DFT results

Crystal & Space group & Case & Theory & Remark & Adsorption energy per F atom relative to ½ F2 (negative = bound, no ZPE) [eV] \\
\hline
WSi2 & I4/mmm & free-standing 1.14 nm thick (110) film, 5 atomic layers, with 5.6 F atoms/nm² adsorbed in an ordered layer on the top face & r2SCAN & not checked against measurements; magnetic here, unlike the bulk, perhaps spuriously & -3.78 \\
niobium arsenide NbAs & #109 & free-standing 0.69 nm thick (100) film, 4 atomic layers, with 2.4 F atoms/nm² adsorbed in an ordered layer on the top face & RPBE on rescaled r²SCAN geometries & not checked against measurements & -4.61 \\